Calculated properties

A neutral nickel antisite on the phosphorus site in CeNi₂P₂ in I4/mmm (25-atom simulation cell, with respect to the elemental phases) was studied in PET-OMat-S (machine-learned potential), where its formation energy equals 1.26 eV. VCr₇ in I4/mmm was studied in HSE06, where its calculated band-gap energy equals 0.00 eV. A neutral aluminum antisite on the gold site in Y₃Au₂Al in P4/mmm (periodic cell with 24 atoms) was studied in WC, where its N(E) within ~0.4 eV of E_F equals 0.657 states/eV per atom. Within GGA-PBEsol, WGe₂(101) surface in I4/mmm (thickness t = 15.3 Å) is found to have a calculated band-gap energy of 0.00 eV. Within vdW-DF-C09, Ir₃Co(100) surface in Imm2 (thickness t = 5.4 Å) is found to have an E_vac − E_F of 4.57 eV. Ta₂RuPt(100) surface in I4/mmm (thickness t = 4.0 Å) was studied in HISS+SOC (remark: doubtful: it includes the strain energy of another functional's geometry), where its surface energy equals 3.06 J m⁻². Within LDA, neutral boron in an interstitial position in Zr in Fm3̄m (27-atom simulation cell, with respect to the elemental phases) (remark: doubtful: it includes the strain energy of another functional's geometry) is found to have a formation energy of -0.92 eV. SiN₂(110) surface in Pa3̄ (thickness t = 9.4 Å) was studied in BEEF-vdW, where its VBM depth below vacuum equals 5.90 eV. YSi in Cmcm was studied in HISS+SOC, where its N(E) within ~0.4 eV of E_F equals 0.478 states/eV per atom. A substitutional oxygen impurity at the nitrogen site (site 2 of 3) in alpha-P₃N₅ in C2/c (1-in-20 replacement) was studied in GGA-PBEsol, where its ΔE_sub equals -0.14 eV. Mn3Pt12Ga in P4/mmm was studied in LDA (remark: doubtful), where its total magnetic moment per cell equals 12.32 Bohr magnetons. Within LDA, a neutral cadmium monovacancy in Cs₃CdH₅ in I4/mcm (36-atom simulation cell, with respect to the elemental phases) (remark: doubtful: it includes the strain energy of another functional's geometry) is found to have a formation energy of 1.42 eV.